First-principles data

amorphous Al2O3 on amorphous InGaZn4O7, added Mg atom (bonded to 5 O at 1.95 to 2.17 Å; 2.3 Å into the amorphous InGaZn4O7 from the interface) at Mg on Zn's site with added H (charge +1; 2.2 Å into the amorphous InGaZn4O7 from the interface) in a stack by PBEsol ΔSCF on HSE06 geometries (remark: atoms' shifts narrowly missed their lab check; one small model of the interface) → core-level Mg 2p binding energy (from the valence band maximum of amorphous InGaZn4O7, calibrated to one measured line) 47.93 eV